First-principles data

* amorphous InGaZnO4 generated with a cooling rate of 270 K/ps, O atom (bonded to 2 In and 2 Ga; 3.97 Å from the defect) at an O vacancy (charge +2; the missing O was bonded to 3 In; nearest metals In at 2.3 Å, In at 2.5 Å, In at 2.7 Å, In at 3.2 Å and Ga at 3.5 Å): r²SCAN (remark: not checked against measurements; a learned potential made the glass; without the cell's charged background, about 0.2 eV higher per unit of positive charge; with the core hole its sign may differ) initial-state O 1s binding energy relative to the average for oxygen in the defect-free film 0.10 eV, initial-state chemical shift of the O 1s XPS binding energy from the same atom's defect-free value -0.26 eV